DFT results

atomic H on Al-terminated RuAl(100) with 13.6 H per nm² preadsorbed, 1.61 nm² surface supercell by optB88-vdW//rev-vdW-DF2 (remark: the same calculation in rev-vdW-DF2 missed its lab check on clean surfaces; the clean surface's cell may differ in width) => ΔE_ads relative to the clean surface (positive = weaker adsorption) -0.05 eV
CH₂OH on (211)-oriented rhodium with a preadsorbed MeCp density of 1.7 × 10¹⁴ cm⁻², 1.78 nm² surface supercell by rev-vdW-DF2 (remark: this method missed its lab check on clean surfaces; the layer has a lower arrangement that the search missed; the clean surface's cell may differ in width) => ΔE_ads relative to the clean surface (positive = weaker adsorption) 0.08 eV
MoO₂Br₂ on C₂H₅-precovered Mo(110) (3.6 C₂H₅/nm²), 1.12 nm² surface supercell by r2SCAN+rVV10//rev-vdW-DF2 (remark: the same calculation in rev-vdW-DF2 missed its lab check on clean surfaces; the layer rearranges into a higher form than its reference, and a lower one may exist; it may split as it lands) => ΔE_ads relative to the clean surface (positive = weaker adsorption) 0.68 eV
SiCl₄ on NiSi(111) with mixed Ni/Si termination and an iPr-dad precoverage of 0.6 per nm², 1.54 nm² cell, iPr-dad: 1,4-diisopropyl-1,4-diazabutadiene by RPBE//rev-vdW-DF2 (remark: the same calculation in rev-vdW-DF2 missed its lab check on clean surfaces; the clean surface's cell may differ in width) => ΔE_ads relative to the clean surface (positive = weaker adsorption) -0.01 eV
HCOO on the (0001) face of ruthenium precovered by 1,3-cyclohexadiene at 1.9 per nm², 1.59 nm² cell, chd: 1,3-cyclohexadiene by rev-vdW-DF2 (remark: this method missed its lab check on clean surfaces; the clean surface's cell may differ in width) => ΔE_ads relative to the clean surface (positive = weaker adsorption) -0.09 eV
Co(EtCp)2 adsorbed on Si-terminated CoSi2(111) precovered with 2.7 N(CH3)2 per nm², 1.49 nm² surface supercell by optB88-vdW//rev-vdW-DF2 (remark: the same calculation in rev-vdW-DF2 missed its lab check on clean surfaces; includes a transfer of charge that depends on the cell, and is probably overstated) => ΔE_ads relative to the clean surface (positive = weaker adsorption) 0.30 eV
NH₂NH* on Ir(211) at an EtCp precoverage of 1.6 nm⁻², 1.82 nm² surface supercell by RPBE//rev-vdW-DF2 (remark: the same calculation in rev-vdW-DF2 missed its lab check on clean surfaces; the clean surface's cell may differ in width) => ΔE_ads relative to the clean surface (positive = weaker adsorption) 0.18 eV
SiH2I adsorbed on Si-terminated Mo3Si(110) precovered with 8.9 Si per nm², 1.35 nm² cell by RPBE//rev-vdW-DF2 (remark: the same calculation in rev-vdW-DF2 missed its lab check on clean surfaces; an adsorbed state may be short-lived; the clean surface was searched harder than the layer) => ΔE_ads relative to the clean surface (positive = weaker adsorption) 0.42 eV